Computed values

## cubic boron nitride, migration of the W interstitial, path: the lowest for long-range travel, charge +2
PBEsol results
remark: not checked against measurements
migration energy ΔEm: 1.95 eV